Calculated properties

CsLi2P in R-3m / r²SCAN / net magnetization: 0.00 Bohr magnetons per atom